polar Pca2₁ phase of HfO2 with 6.25 cat.% Y and compensating vacancies on 1.56% of O sites, (111) film at -2% biaxial strain, one quasi-random Hf30Y2O63 cell by r2SCAN (remark: not checked against measurements) => cell parameter a 5.209 Å, b 5.012 Å, c-axis lattice constant 5.067 Å
rutile titanium dioxide, Cr_i by DD-RSH-CAM (remark: a lower state may be missing; a further charge may be stable; this method missed its lab check) => highest stable defect charge state 6 e, lowest stable charge state q 0.00 e
reactant-side complex along the gas-phase abstraction path from AlCl3 + SiCl3 to AlCl2 + SiCl4, doublet by r2SCAN-D4//ωB97X-D3(BJ) (remark: not checked against measurements) => 298 K enthalpy referenced to the isolated reactants -39.0 kJ/mol
amorphous InGaZnO4, Zn atom (bonded to 4 O; to 5 O without the defect; 2.42 Å from the defect) at an O vacancy holding one H (charge -1; as H on metal; the missing O was bonded to 1 In, 1 Ga and 2 Zn; nearest metals Ga at 1.7 Å, Zn at 2.0 Å, Zn at 2.4 Å, In at 3.1 Å and Ga at 3.2 Å) by r2SCAN (remark: such values missed their lab check; a learned potential made the glass; it may ionize in a larger cell; metals trap two of the electrons, and in HSE06 such forms are almost never as stable as charge +1) => C_Q (e²qQ/h) of ⁶⁷Zn 29.6 MHz, ηQ 0.53
gaseous Te(iPr)F, name: fluoro(isopropyl)tellurium by binary-encounter-Bethe (BEB) theory on Hartree-Fock orbitals with an ωB97M-V threshold (remark: not checked against measurements) => 10 eV total electron ionisation (EI) cross-section 0.526 Å², 12 eV total electron ionisation (EI) cross-section 1.24 Å², 15 eV total electron ionisation (EI) cross-section 2.42 Å², 20 eV total electron ionisation (EI) cross-section 5.10 Å², 30 eV total electron ionisation (EI) cross-section 9.20 Å², 50 eV total electron ionisation (EI) cross-section 12.6 Å²
OH⁻ + Re(OH) fragmentation channel of gas-phase Re(OH)2⁻ by ωB97M-V//ωB97X-D3(BJ) (remark: not checked against measurements; includes a large, rough spin-orbit shift) => fragmentation energy at 0 K 3.74 eV
B2 ZnLu (Pm-3m, no. 221) by RPBE => unit-cell edge length a 3.536 Å [observed: a = 3.491 Å (CsCl type, 298 K)]
amorphous SiO2 with 4.1 OH per nm², reacted ZrCp(NMe2)3 (turned into C11H24N3Zr (with H from the slab, on O)), coverage 0.69 per nm² by r2SCAN on r2SCAN+rVV10 geometries (remark: one small patch, and a learned potential made the glass; the surface is metastable, as it has a lower form; other products may be lower) => ΔE_vac relative to the adsorbate-free surface -0.32 eV
hydroxylated (0001) surface of α-Al2O3 with a bridging OH density of 15.3 nm⁻², Cl atom (bonded to Ga; accepting 2 H bonds from O) of intact adsorbed GaCl, coverage 0.73 per nm² by r2SCAN ΔSCF on r2SCAN+rVV10 geometries (remark: its lab check passed, but had no case like this; partly dissociated, with a bond stretched by over 18%) => Cl 2p3/2 core-level binding energy (CLBE, from the surface's pre-adsorption vacuum level, aligned to one measured peak) 201.66 eV
nickel disilicide(210) surface (Fm-3m, no. 225), outer planes as cut: Si2/Ni/Si2/Ni at depths of 0.0/0.6/1.2/1.8 Å by r2SCAN+rVV10//rev-vdW-DF2 (remark: not checked against measurements) => vacuum work function 4.89 eV [observed: NiSi2 (Fm-3m): work function = 5.03 eV]
reaction 25/8 IrSi(s) + IrCl(CO)3(g) → 11/8 Ir3Si(s) + 3/2 SiO2(s) + 3 C(s) + 1/4 SiCl4(g) by r2SCAN+rVV10//rev-vdW-DF2 (remark: this method missed its lab check, putting depositions too far uphill) => E_elec(products) − E_elec(reactants) -8.45 eV, Gibbs reaction energy at 200 °C, all gases at 1 bar each -7.01 eV, Gibbs reaction energy at 300 °C, all gases at 1 bar each -6.74 eV, Gibbs reaction energy at 400 °C, all gases at 1 bar each -6.45 eV
ZrO2 (P42/nmc), Si on O's site by r2SCAN (remark: this charge state isn't settled) => shortest Si–O bond length, q = +6 1.73 Å, Si dopant offset from the lattice site at q = +6 2.49 Å, shortest Si–O bond length, q = +4 1.69 Å, Si dopant offset from the lattice site at q = +4 1.82 Å, shortest Si–Zr bond length, q = -2 2.43 Å, Si dopant offset from the lattice site at q = -2 0.56 Å